compound & symmetry & system & functional & remark & substitution energy [eV] \\
\hline
fergusonite LuNbO4 & C2/c & Se-for-O substitution (3-fold site), 1/16 substitution & SevenNet-l3i5 (machine-learned potential) & - & 5.18 \\
bcc Ta & - & Co substitutional, 1/32 substitution & HSE06 & doubtful & 0.58 \\